First-principles data

At the r2SCAN+rVV10 level, one Ne atom in vitreous SiO₂ (diffusion bottleneck of a single cell, in an Si6O6 ring, centered 2.3 Å from the closest atom of the guest-free glass, closest contact d(Ne–O) = 2.51 Å) (remark: a learned potential made the glass) shows a site-to-site jump distance across the barrier of 4.3 Å, a largest net atomic displacement in the glass network on barrier crossing of 0.1 Å, a hopping barrier for that one jump from its shallower minimum, using coarser settings of 0.33 eV and a diffusion barrier of that individual hop from its more stable site, with coarser settings of 0.36 eV.
At the r2SCAN+rVV10 level, one H2O molecule in methyl-terminated OSG (SiCOH) with Me/Si ≈ 0.67 (Si₂₇C₁₈O₄₅H₅₄ cell) (at the critical doorway of a single cell, a ring made of 7 Si and 7 O, centred 2.22 Å from the nearest atom in the unperturbed glass structure, closest approach (H–H) of 1.95 Å) (remark: the glass is a bond-switching model; a lower path may be missing) shows a site-to-site jump distance across the barrier of 1.9 Å, a largest net atomic displacement in the glass network on barrier crossing of 1.3 Å, a hopping barrier for that one jump from its shallower minimum, using coarser settings of 0.04 eV and a diffusion barrier of that individual hop from its more stable site, with coarser settings of 0.25 eV.